Relaxed structures from a DFT study of Fe at the coincidence interface of Mo(110) with O-terminated α-quartz SiO2(0001)

They can include metastable forms and reference structures, such as a clean host or a free molecule. Learned potentials proposed many of the starting structures, and made any amorphous part.

A slab (FeMo100O72Si30, net moment 5.8 μB), relaxed in r2SCAN with the first 35 atoms held:
203
Lattice="-5.4572 7.7176 0 -11.8239 -5.1451 0 0 0 35.64" pbc="T T F"
Si -12.531 -2.792 15.338
Si -7.523 -2.19 15.453
Si -14.877 1.474 15.468
Si -10.098 1.715 15.466
Si -5.642 1.717 15.479
Si -8.305 5.784 15.452
O -11.284 -2.181 16.149
O -13.486 1.748 16.289
O -7.02 1.66 16.337
O -9.639 5.588 16.342
O -8.462 -3.113 16.423
O -1.855 1.932 16.425
O -6.837 -1.115 16.478
O -10.925 0.724 16.47
O -9.459 2.805 16.505
O -16.039 1.476 16.639
O -4.506 1.902 16.625
O -7.241 6.363 16.605
Mo -7.851 2.904 17.947
Mo -13.236 3.101 17.922
Mo -7.103 0.399 17.982
Mo -1.542 0.508 18.017
Mo -12.432 0.595 17.952
Mo -11.426 -2.147 18.101
Mo -5.852 -2.061 18.081
Mo -5.995 5.548 18.121
Mo -8.857 -2.112 18.238
Mo -9.684 0.322 18.194
Mo -16.141 3.01 18.227
Mo -5.123 3.145 18.238
Mo -2.332 3.076 18.17
Mo -10.656 3.222 18.189
Mo -8.697 5.745 18.187
Mo -15.092 0.411 18.263
Mo -4.177 0.569 18.258
O -3.889 0.287 6.491
O -6.855 4.265 6.545
O -13.818 -0.55 6.608
O -9.381 -0.78 6.688
O -11.233 -3.997 6.816
O -12.027 2.92 6.927
O -3.328 3.767 7
O -7.991 1.271 7.322
O -9.923 -3.28 7.421
O -9.963 5.659 7.542
O -5.917 -2.204 7.768
Si -3.979 -0.499 7.882
Si -8.967 0.088 7.992
O -8.256 2.532 7.988
Si -6.9 3.518 7.964
Si -13.979 -1.158 8.092
Si -11.828 3.933 8.135
Si -10.668 -4.449 8.262
O -5.561 2.695 8.347
O -15.457 1.849 8.547
O -2.567 -0.824 8.64
O -13.082 -2.358 8.651
O -10.204 0.742 8.81
O -4.875 0.251 9.015
O -13.185 4.332 8.976
O -8.117 -0.752 9.079
O -10.795 3.301 9.222
O -7.203 4.452 9.262
O -14.233 -0.26 9.403
O -11.475 -4.101 9.623
Si -5.308 1.69 9.578
Si -7.912 5.782 9.808
Si -7.827 -2.081 9.927
Si -15.124 0.992 9.874
Si -10.45 1.889 9.909
Si -12.439 -2.867 10.035
O -9.356 5.405 10.409
O -6.645 1.545 10.452
O -4.194 2.329 10.569
O -4.633 5.594 10.602
O -6.486 -1.937 10.803
O -11.575 -1.733 10.807
O -11.699 1.448 10.84
O -14.294 1.871 10.946
O -9.187 2.037 10.905
O -9.026 -2.305 10.976
O -1.722 1.794 11.102
O -7.073 6.39 11.053
Si -5.055 -2.094 11.482
Si -7.756 1.778 11.564
Si -3.104 2.329 11.74
Si -5.654 6.102 11.739
Si -10.325 -1.904 11.813
Si -12.938 1.744 11.805
O -4.788 -0.736 12.311
O -16.898 2.282 12.417
O -2.977 3.82 12.369
O -7.731 0.447 12.496
O -7.445 3.039 12.532
O -12.76 3.137 12.628
O -10.473 4.394 12.55
O -10.128 -0.535 12.664
O -10.546 -3.061 12.907
O -13.06 0.55 12.895
O -5.821 5.043 12.948
O -3.474 1.392 13.001
Si -13.952 -0.614 13.541
Si -8.8 -0.184 13.512
Si -4.157 0.047 13.539
Si -11.519 3.651 13.52
Si -10.946 -4.452 13.561
Si -6.674 3.886 13.646
O -8.304 -1.535 14.226
O -13.036 -1.719 14.263
O -3.034 -0.809 14.324
O -10.911 2.357 14.257
O -15.162 2.643 14.403
O -5.64 2.99 14.502
O -12.147 -4.183 14.614
O -5.335 0.403 14.608
O -14.884 0.048 14.708
O -8.981 0.841 14.736
O -7.733 4.464 14.744
O -11.864 4.623 14.756
Mo -11.514 1.797 20.228
Mo -8.725 1.764 20.243
Mo -12.397 -3.366 20.339
Mo -9.655 -3.391 20.313
Mo -13.25 -0.811 20.318
Mo -10.595 -0.781 20.33
Mo -7.817 -0.83 20.333
Mo -5.131 -0.786 20.291
Mo -14.178 1.759 20.284
Mo -6.049 1.795 20.29
Mo -3.263 1.769 20.312
Mo -9.64 4.336 20.302
Mo -12.407 4.379 20.336
Mo -6.947 4.357 20.295
Mo -4.183 4.352 20.35
Mo -5.144 6.935 20.296
Mo -2.354 -0.796 20.371
Mo -8.759 -2.07 22.546
Mo -6.008 -2.096 22.535
Mo -15.111 0.493 22.545
Mo -12.376 0.491 22.547
Mo -9.67 0.498 22.515
Mo -6.933 0.483 22.536
Mo -5.11 3.048 22.548
Mo -13.286 3.062 22.536
Mo -10.554 3.052 22.519
Mo -7.842 3.056 22.536
Mo -8.755 5.637 22.544
Mo -11.468 -2.099 22.567
Mo -4.205 0.489 22.555
Mo -1.474 0.487 22.56
Mo -16.019 3.056 22.555
Mo -2.373 3.069 22.564
Mo -6.014 5.62 22.565
Mo -12.385 4.343 24.749
Mo -12.381 -3.367 24.797
Mo -9.653 -3.378 24.787
Mo -13.295 -0.801 24.775
Mo -10.564 -0.801 24.789
Mo -7.839 -0.796 24.755
Mo -5.106 -0.796 24.768
Mo -2.374 -0.789 24.789
Mo -14.205 1.772 24.776
Mo -11.47 1.771 24.761
Mo -8.745 1.775 24.756
Mo -6.014 1.776 24.766
Mo -3.29 1.776 24.783
Mo -9.655 4.345 24.763
Mo -4.196 4.347 24.793
Mo -6.926 4.351 24.758
Mo -5.102 6.923 24.781
Mo -11.486 -2.082 27.043
Mo -8.738 -2.099 27.013
Mo -6.022 -2.077 27
Mo -15.111 0.488 26.989
Mo -12.393 0.494 27.009
Mo -9.661 0.478 27.02
Mo -6.921 0.49 27.002
Mo -4.182 0.484 27.027
Mo -1.457 0.501 27.018
Mo -7.826 3.047 27.009
Mo -2.36 3.049 27.044
Mo -16.043 3.073 27.042
Mo -13.287 3.054 27
Mo -10.567 3.07 27.007
Mo -5.111 3.075 26.995
Mo -8.748 5.616 26.99
Mo -6.034 5.642 27.023
Mo -9.575 -3.336 29.095
Fe -2.422 -0.856 29.05
Mo -10.538 -0.77 29.088
Mo -7.8 -0.767 29.131
Mo -5.158 -0.831 29.119
Mo -13.323 -0.685 29.111
Mo -14.167 1.761 29.138
Mo -11.458 1.827 29.131
Mo -8.744 1.774 29.131
Mo -5.987 1.768 29.134
Mo -3.362 1.757 29.073
Mo -6.91 4.293 29.129
Mo -12.398 4.353 29.134
Mo -9.625 4.379 29.114
Mo -4.235 4.386 29.14
Mo -5.077 6.825 29.089

A slab (FeMo100O72Si30, net moment 6.5 μB), relaxed in r2SCAN with the first 35 atoms held:
203
Lattice="-5.4572 7.7176 0 -11.8239 -5.1451 0 0 0 35.64" pbc="T T F"
Si -12.531 -2.792 15.338
Si -7.523 -2.19 15.453
Si -14.877 1.474 15.468
Si -10.098 1.715 15.466
Si -5.642 1.717 15.479
Si -8.305 5.784 15.452
O -11.284 -2.181 16.149
O -13.486 1.748 16.289
O -7.02 1.66 16.337
O -9.639 5.588 16.342
O -8.462 -3.113 16.423
O -1.855 1.932 16.425
O -6.837 -1.115 16.478
O -10.925 0.724 16.47
O -9.459 2.805 16.505
O -16.039 1.476 16.639
O -4.506 1.902 16.625
O -7.241 6.363 16.605
Mo -7.851 2.904 17.947
Mo -13.236 3.101 17.922
Mo -7.103 0.399 17.982
Mo -1.542 0.508 18.017
Mo -12.432 0.595 17.952
Mo -11.426 -2.147 18.101
Mo -5.852 -2.061 18.081
Mo -5.995 5.548 18.121
Mo -8.857 -2.112 18.238
Mo -9.684 0.322 18.194
Mo -16.141 3.01 18.227
Mo -5.123 3.145 18.238
Mo -2.332 3.076 18.17
Mo -10.656 3.222 18.189
Mo -8.697 5.745 18.187
Mo -15.092 0.411 18.263
Mo -4.177 0.569 18.258
O -3.87 0.292 6.491
O -6.857 4.268 6.545
O -13.82 -0.553 6.609
O -9.38 -0.781 6.69
O -11.232 -3.998 6.818
O -12.004 2.931 6.916
O -3.33 3.763 7.002
O -7.99 1.273 7.322
O -9.921 -3.283 7.424
O -9.95 5.666 7.539
O -5.902 -2.198 7.774
Si -3.966 -0.493 7.883
Si -8.964 0.088 7.993
O -8.256 2.533 7.987
Si -6.901 3.521 7.964
Si -13.981 -1.161 8.094
Si -11.815 3.937 8.131
Si -10.669 -4.451 8.265
O -5.561 2.697 8.346
O -15.46 1.846 8.55
O -2.557 -0.819 8.646
O -13.083 -2.359 8.652
O -10.199 0.741 8.813
O -4.866 0.256 9.013
O -13.176 4.334 8.967
O -8.11 -0.751 9.078
O -10.79 3.301 9.223
O -7.204 4.453 9.263
O -14.235 -0.263 9.404
O -11.476 -4.103 9.626
Si -5.305 1.694 9.576
Si -7.91 5.783 9.811
Si -7.824 -2.083 9.922
Si -15.124 0.99 9.877
Si -10.446 1.89 9.911
Si -12.44 -2.869 10.037
O -9.357 5.41 10.407
O -6.641 1.543 10.451
O -4.194 2.336 10.567
O -4.632 5.593 10.607
O -6.488 -1.94 10.807
O -11.576 -1.735 10.811
O -11.695 1.45 10.843
O -14.29 1.869 10.945
O -9.182 2.039 10.908
O -9.028 -2.311 10.965
O -1.723 1.792 11.104
O -7.073 6.385 11.061
Si -5.055 -2.095 11.482
Si -7.75 1.782 11.564
Si -3.105 2.33 11.74
Si -5.652 6.104 11.744
Si -10.321 -1.905 11.81
Si -12.935 1.744 11.806
O -4.79 -0.737 12.313
O -16.897 2.29 12.412
O -2.976 3.821 12.369
O -7.723 0.454 12.501
O -7.435 3.047 12.527
O -12.759 3.137 12.628
O -10.471 4.393 12.55
O -10.119 -0.533 12.655
O -10.539 -3.057 12.91
O -13.058 0.551 12.896
O -3.478 1.392 13
O -5.816 5.051 12.959
Si -13.951 -0.613 13.541
Si -8.796 -0.181 13.511
Si -4.158 0.047 13.54
Si -11.518 3.651 13.52
Si -10.944 -4.449 13.56
Si -6.671 3.89 13.648
O -8.302 -1.534 14.225
O -13.036 -1.718 14.263
O -3.034 -0.808 14.324
O -10.911 2.357 14.257
O -15.161 2.643 14.402
O -5.639 2.991 14.504
O -12.146 -4.182 14.613
O -5.335 0.403 14.608
O -14.883 0.048 14.708
O -8.982 0.841 14.736
O -7.734 4.464 14.743
O -11.863 4.624 14.756
Mo -11.515 1.797 20.225
Mo -8.726 1.764 20.244
Mo -12.398 -3.367 20.338
Mo -9.656 -3.391 20.314
Mo -13.25 -0.811 20.319
Mo -10.595 -0.781 20.332
Mo -7.819 -0.832 20.331
Mo -5.132 -0.786 20.292
Mo -14.177 1.759 20.282
Mo -6.051 1.795 20.289
Mo -3.265 1.769 20.312
Mo -9.641 4.335 20.303
Mo -12.406 4.378 20.338
Mo -6.947 4.356 20.297
Mo -4.183 4.353 20.349
Mo -5.144 6.934 20.296
Mo -2.354 -0.797 20.371
Mo -8.759 -2.07 22.546
Mo -6.012 -2.095 22.534
Mo -15.113 0.494 22.546
Mo -12.376 0.492 22.55
Mo -9.672 0.496 22.512
Mo -6.935 0.484 22.538
Mo -5.11 3.047 22.548
Mo -13.287 3.059 22.536
Mo -10.553 3.053 22.524
Mo -7.843 3.055 22.538
Mo -8.757 5.638 22.54
Mo -11.47 -2.103 22.568
Mo -4.206 0.488 22.553
Mo -1.472 0.486 22.557
Mo -16.016 3.055 22.551
Mo -2.373 3.067 22.561
Mo -6.017 5.619 22.568
Mo -12.379 -3.372 24.796
Mo -9.654 -3.383 24.787
Mo -13.296 -0.802 24.771
Mo -10.561 -0.801 24.79
Mo -7.841 -0.795 24.757
Mo -5.103 -0.8 24.772
Mo -2.379 -0.789 24.79
Mo -14.208 1.772 24.781
Mo -11.473 1.767 24.762
Mo -8.749 1.775 24.761
Mo -6.018 1.777 24.756
Mo -3.291 1.775 24.785
Mo -12.388 4.344 24.75
Mo -9.659 4.346 24.761
Mo -4.193 4.342 24.784
Mo -6.933 4.352 24.755
Mo -5.103 6.922 24.785
Mo -11.488 -2.083 27.036
Mo -8.737 -2.101 27.016
Mo -6.022 -2.079 26.998
Mo -15.111 0.479 26.992
Mo -12.39 0.495 27.007
Mo -9.661 0.481 27.024
Mo -6.918 0.487 27.002
Mo -4.204 0.503 27.003
Mo -1.467 0.491 27.043
Mo -13.29 3.047 27.003
Mo -7.838 3.04 26.983
Mo -2.358 3.048 27.036
Mo -10.573 3.08 27.009
Mo -5.131 3.079 27.004
Mo -8.722 5.63 27.033
Mo -6.012 5.632 26.995
Mo -16.047 3.071 27.051
Mo -9.589 -3.343 29.091
Mo -10.529 -0.752 29.084
Mo -7.79 -0.769 29.126
Mo -5.152 -0.83 29.136
Mo -2.435 -0.801 29.073
Mo -13.316 -0.702 29.113
Mo -14.164 1.747 29.136
Mo -11.47 1.82 29.127
Mo -8.726 1.804 29.117
Mo -5.967 1.757 29.127
Mo -3.359 1.768 29.104
Mo -12.407 4.349 29.145
Fe -6.942 4.296 29.125
Mo -4.215 4.334 29.112
Mo -9.668 4.351 29.113
Mo -5.121 6.781 29.083

A slab (FeMo100O72Si30, net moment 6.2 μB), relaxed in r2SCAN with the first 35 atoms held:
203
Lattice="-5.4572 7.7176 0 -11.8239 -5.1451 0 0 0 35.64" pbc="T T F"
Si -12.531 -2.792 15.338
Si -7.523 -2.19 15.453
Si -14.877 1.474 15.468
Si -10.098 1.715 15.466
Si -5.642 1.717 15.479
Si -8.305 5.784 15.452
O -11.284 -2.181 16.149
O -13.486 1.748 16.289
O -7.02 1.66 16.337
O -9.639 5.588 16.342
O -8.462 -3.113 16.423
O -1.855 1.932 16.425
O -6.837 -1.115 16.478
O -10.925 0.724 16.47
O -9.459 2.805 16.505
O -16.039 1.476 16.639
O -4.506 1.902 16.625
O -7.241 6.363 16.605
Mo -7.851 2.904 17.947
Mo -13.236 3.101 17.922
Mo -7.103 0.399 17.982
Mo -1.542 0.508 18.017
Mo -12.432 0.595 17.952
Mo -11.426 -2.147 18.101
Mo -5.852 -2.061 18.081
Mo -5.995 5.548 18.121
Mo -8.857 -2.112 18.238
Mo -9.684 0.322 18.194
Mo -16.141 3.01 18.227
Mo -5.123 3.145 18.238
Mo -2.332 3.076 18.17
Mo -10.656 3.222 18.189
Mo -8.697 5.745 18.187
Mo -15.092 0.411 18.263
Mo -4.177 0.569 18.258
O -3.898 0.283 6.489
O -6.859 4.252 6.539
O -13.828 -0.556 6.608
O -9.394 -0.787 6.692
O -11.229 -4.004 6.811
O -12.034 2.915 6.929
O -3.338 3.764 7.008
O -8.006 1.272 7.315
O -9.919 -3.287 7.414
O -9.965 5.655 7.543
O -5.918 -2.208 7.768
Si -3.982 -0.503 7.881
Si -8.974 0.086 7.99
O -8.26 2.529 7.992
Si -6.902 3.512 7.962
Si -13.982 -1.161 8.094
Si -11.832 3.93 8.135
Si -10.666 -4.453 8.26
O -5.564 2.687 8.345
O -15.459 1.844 8.547
O -2.567 -0.828 8.634
O -13.085 -2.362 8.65
O -10.209 0.739 8.812
O -4.874 0.247 9.016
O -13.189 4.334 8.974
O -8.116 -0.748 9.076
O -10.799 3.3 9.222
O -7.2 4.45 9.258
O -14.228 -0.261 9.404
O -11.471 -4.1 9.621
Si -5.305 1.688 9.578
Si -7.91 5.78 9.804
Si -7.825 -2.078 9.924
Si -15.123 0.99 9.875
Si -10.451 1.889 9.909
Si -12.437 -2.868 10.034
O -9.352 5.402 10.409
O -6.635 1.545 10.462
O -4.184 2.33 10.559
O -4.629 5.589 10.604
O -6.481 -1.936 10.796
O -11.571 -1.732 10.802
O -11.695 1.451 10.848
O -14.292 1.871 10.944
O -9.182 2.037 10.899
O -9.02 -2.297 10.98
O -7.069 6.39 11.047
O -1.716 1.794 11.106
Si -5.053 -2.098 11.479
Si -7.756 1.774 11.565
Si -3.101 2.328 11.737
Si -5.654 6.099 11.737
Si -10.324 -1.904 11.812
Si -12.938 1.745 11.807
O -4.788 -0.742 12.313
O -16.898 2.277 12.419
O -2.978 3.819 12.369
O -7.735 0.44 12.492
O -7.451 3.031 12.54
O -10.474 4.388 12.546
O -12.764 3.137 12.631
O -10.134 -0.536 12.668
O -10.546 -3.064 12.901
O -13.062 0.55 12.896
O -5.826 5.037 12.943
O -3.478 1.39 12.995
Si -13.954 -0.615 13.541
Si -8.803 -0.185 13.513
Si -4.158 0.046 13.538
Si -11.521 3.651 13.52
Si -10.947 -4.453 13.559
Si -6.677 3.883 13.647
O -8.309 -1.535 14.229
O -13.037 -1.718 14.264
O -3.033 -0.808 14.325
O -10.914 2.357 14.259
O -15.162 2.644 14.404
O -5.639 2.992 14.504
O -12.147 -4.183 14.612
O -5.335 0.404 14.606
O -14.886 0.048 14.708
O -8.981 0.844 14.733
O -7.734 4.464 14.744
O -11.862 4.628 14.752
Mo -11.515 1.795 20.226
Mo -8.725 1.765 20.245
Mo -12.398 -3.367 20.341
Mo -9.657 -3.391 20.313
Mo -13.25 -0.811 20.318
Mo -10.595 -0.781 20.33
Mo -7.819 -0.831 20.332
Mo -5.132 -0.786 20.291
Mo -14.177 1.76 20.282
Mo -6.05 1.794 20.289
Mo -3.265 1.77 20.312
Mo -9.641 4.335 20.302
Mo -12.405 4.379 20.338
Mo -6.947 4.356 20.297
Mo -4.182 4.353 20.349
Mo -5.145 6.933 20.295
Mo -2.356 -0.796 20.372
Mo -8.761 -2.07 22.546
Mo -6.013 -2.097 22.532
Mo -15.112 0.493 22.546
Mo -12.375 0.495 22.546
Mo -9.67 0.497 22.515
Mo -6.933 0.481 22.537
Mo -5.112 3.047 22.548
Mo -13.288 3.059 22.534
Mo -10.552 3.056 22.524
Mo -7.842 3.055 22.535
Mo -8.757 5.638 22.542
Mo -11.472 -2.1 22.567
Mo -4.206 0.489 22.559
Mo -1.473 0.487 22.556
Mo -16.017 3.053 22.553
Mo -2.374 3.067 22.566
Mo -6.017 5.62 22.564
Mo -12.38 -3.372 24.797
Mo -9.654 -3.38 24.782
Mo -13.296 -0.8 24.772
Mo -10.566 -0.801 24.787
Mo -7.838 -0.797 24.756
Mo -5.107 -0.799 24.771
Mo -2.375 -0.794 24.79
Mo -14.206 1.771 24.779
Mo -11.476 1.768 24.76
Mo -8.749 1.774 24.755
Mo -6.019 1.78 24.761
Mo -3.289 1.775 24.782
Mo -12.384 4.345 24.751
Mo -9.659 4.344 24.758
Mo -4.195 4.343 24.785
Mo -6.928 4.35 24.765
Mo -5.109 6.927 24.784
Mo -11.484 -2.087 27.029
Mo -8.74 -2.098 27.01
Mo -6.019 -2.08 27.005
Mo -15.115 0.486 26.989
Mo -12.397 0.492 27.013
Mo -9.666 0.476 27.019
Mo -6.929 0.493 27.004
Mo -4.206 0.49 26.99
Mo -7.837 3.049 27
Mo -16.041 3.074 27.039
Mo -13.293 3.052 27
Mo -10.568 3.07 27.011
Mo -5.099 3.058 27.013
Mo -2.354 3.06 27.025
Mo -8.728 5.635 27.024
Mo -6.009 5.632 27.004
Mo -1.486 0.501 27.056
Mo -9.589 -3.338 29.092
Mo -2.385 -0.866 29.081
Mo -10.535 -0.768 29.083
Mo -7.795 -0.776 29.122
Mo -5.13 -0.792 29.115
Mo -13.339 -0.723 29.098
Fe -3.355 1.74 29.058
Mo -14.169 1.757 29.136
Mo -11.489 1.813 29.13
Mo -8.744 1.77 29.14
Mo -6.05 1.786 29.132
Mo -9.645 4.331 29.125
Mo -6.926 4.294 29.141
Mo -12.399 4.365 29.136
Mo -4.246 4.371 29.13
Mo -5.088 6.826 29.099

A slab (FeMo101O72Si30, net moment 5.8 μB), relaxed in r2SCAN with the first 35 atoms held:
204
Lattice="-5.4572 7.7176 0 -11.8239 -5.1451 0 0 0 35.64" pbc="T T F"
Si -12.531 -2.792 15.338
Si -7.523 -2.19 15.453
Si -14.877 1.474 15.468
Si -10.098 1.715 15.466
Si -5.642 1.717 15.479
Si -8.305 5.784 15.452
O -11.284 -2.181 16.149
O -13.486 1.748 16.289
O -7.02 1.66 16.337
O -9.639 5.588 16.342
O -8.462 -3.113 16.423
O -1.855 1.932 16.425
O -6.837 -1.115 16.478
O -10.925 0.724 16.47
O -9.459 2.805 16.505
O -16.039 1.476 16.639
O -4.506 1.902 16.625
O -7.241 6.363 16.605
Mo -7.851 2.904 17.947
Mo -13.236 3.101 17.922
Mo -7.103 0.399 17.982
Mo -1.542 0.508 18.017
Mo -12.432 0.595 17.952
Mo -11.426 -2.147 18.101
Mo -5.852 -2.061 18.081
Mo -5.995 5.548 18.121
Mo -8.857 -2.112 18.238
Mo -9.684 0.322 18.194
Mo -16.141 3.01 18.227
Mo -5.123 3.145 18.238
Mo -2.332 3.076 18.17
Mo -10.656 3.222 18.189
Mo -8.697 5.745 18.187
Mo -15.092 0.411 18.263
Mo -4.177 0.569 18.258
O -3.891 0.283 6.49
O -6.863 4.251 6.542
O -13.826 -0.551 6.609
O -9.404 -0.79 6.695
O -11.225 -4.001 6.813
O -12.026 2.916 6.928
O -3.336 3.766 7.006
O -8.013 1.272 7.311
O -9.915 -3.286 7.417
O -9.96 5.656 7.542
O -5.913 -2.207 7.771
Si -3.976 -0.503 7.882
Si -8.976 0.085 7.991
O -8.263 2.525 7.995
Si -6.906 3.509 7.964
Si -13.982 -1.159 8.094
Si -11.828 3.93 8.135
Si -10.664 -4.451 8.262
O -5.565 2.686 8.343
O -15.46 1.845 8.549
O -13.085 -2.36 8.65
O -2.563 -0.83 8.637
O -10.209 0.736 8.818
O -4.868 0.249 9.016
O -13.186 4.332 8.973
O -8.113 -0.75 9.072
O -10.796 3.299 9.224
O -7.204 4.446 9.262
O -14.23 -0.261 9.405
O -11.472 -4.098 9.622
Si -5.305 1.688 9.577
Si -7.911 5.777 9.807
Si -7.826 -2.079 9.922
Si -15.124 0.99 9.876
Si -10.45 1.889 9.912
Si -12.439 -2.867 10.034
O -9.356 5.405 10.408
O -6.637 1.542 10.458
O -4.188 2.334 10.561
O -4.631 5.59 10.605
O -6.486 -1.937 10.8
O -11.576 -1.732 10.806
O -11.695 1.452 10.85
O -14.293 1.87 10.945
O -9.182 2.037 10.903
O -9.025 -2.298 10.973
O -1.72 1.793 11.103
O -7.072 6.385 11.052
Si -5.056 -2.098 11.48
Si -7.753 1.776 11.565
Si -3.103 2.328 11.737
Si -5.654 6.1 11.739
Si -10.324 -1.903 11.811
Si -12.939 1.745 11.809
O -4.791 -0.743 12.315
O -16.9 2.282 12.415
O -2.978 3.819 12.37
O -7.731 0.443 12.495
O -7.443 3.036 12.535
O -10.475 4.387 12.545
O -12.766 3.138 12.633
O -10.13 -0.535 12.664
O -10.544 -3.062 12.903
O -13.063 0.551 12.898
O -5.822 5.043 12.95
O -3.48 1.389 12.995
Si -13.954 -0.615 13.542
Si -8.801 -0.184 13.512
Si -4.158 0.045 13.539
Si -11.521 3.65 13.52
Si -10.946 -4.452 13.559
Si -6.674 3.885 13.647
O -8.309 -1.534 14.229
O -13.037 -1.719 14.263
O -3.034 -0.807 14.325
O -10.916 2.357 14.26
O -15.163 2.642 14.402
O -5.639 2.992 14.505
O -12.146 -4.182 14.612
O -5.336 0.403 14.607
O -14.886 0.047 14.709
O -8.981 0.845 14.732
O -7.735 4.464 14.743
O -11.861 4.629 14.752
Mo -11.515 1.795 20.226
Mo -8.725 1.765 20.245
Mo -12.398 -3.368 20.339
Mo -9.655 -3.391 20.313
Mo -13.25 -0.812 20.318
Mo -10.595 -0.781 20.331
Mo -7.818 -0.831 20.332
Mo -5.132 -0.786 20.291
Mo -14.178 1.758 20.284
Mo -6.05 1.796 20.288
Mo -3.264 1.77 20.311
Mo -9.641 4.336 20.303
Mo -12.407 4.378 20.337
Mo -6.947 4.357 20.296
Mo -5.144 6.933 20.295
Mo -2.356 -0.796 20.37
Mo -4.183 4.352 20.35
Mo -8.76 -2.071 22.549
Mo -6.012 -2.095 22.537
Mo -15.112 0.493 22.544
Mo -9.67 0.497 22.516
Mo -6.935 0.483 22.539
Mo -5.109 3.049 22.545
Mo -13.287 3.059 22.537
Mo -10.554 3.054 22.525
Mo -7.841 3.054 22.534
Mo -8.758 5.636 22.541
Mo -11.468 -2.101 22.57
Mo -12.375 0.492 22.55
Mo -4.207 0.49 22.555
Mo -1.473 0.485 22.554
Mo -16.017 3.052 22.556
Mo -2.373 3.069 22.561
Mo -6.017 5.619 22.562
Mo -12.385 -3.367 24.792
Mo -9.65 -3.383 24.782
Mo -13.295 -0.802 24.774
Mo -10.564 -0.803 24.792
Mo -7.841 -0.797 24.756
Mo -5.104 -0.802 24.765
Mo -2.379 -0.792 24.791
Mo -14.199 1.767 24.779
Mo -11.475 1.767 24.76
Mo -8.757 1.774 24.761
Mo -6.025 1.776 24.766
Mo -3.289 1.774 24.784
Mo -12.388 4.343 24.752
Mo -9.66 4.344 24.762
Mo -4.194 4.341 24.788
Mo -6.934 4.352 24.759
Mo -5.103 6.923 24.781
Mo -11.487 -2.091 27.039
Mo -8.742 -2.1 27.009
Mo -6.025 -2.078 27.004
Mo -15.107 0.48 26.991
Mo -12.378 0.482 27.017
Mo -9.665 0.488 27.018
Mo -6.912 0.509 26.969
Mo -4.205 0.501 27.012
Mo -1.468 0.485 27.034
Mo -13.284 3.039 27.001
Mo -2.356 3.045 27.046
Mo -16.056 3.051 27.004
Mo -10.585 3.079 27.013
Mo -7.845 3.056 27.008
Mo -5.112 3.076 26.997
Mo -8.745 5.64 27.023
Mo -6.018 5.625 27.009
Mo -9.615 -3.374 29.094
Mo -7.801 -0.754 29.14
Mo -5.139 -0.842 29.142
Mo -2.407 -0.827 29.085
Mo -13.302 -0.707 29.112
Mo -14.16 1.765 29.146
Mo -8.766 1.778 29.14
Mo -6.01 1.766 29.117
Mo -3.367 1.757 29.098
Mo -6.932 4.308 29.136
Mo -9.672 4.352 29.145
Mo -4.232 4.366 29.134
Mo -5.079 6.833 29.09
Mo -10.54 -0.779 29.166
Mo -11.47 1.811 29.152
Mo -12.422 4.362 29.225
Fe -8.76 -2.053 30.966
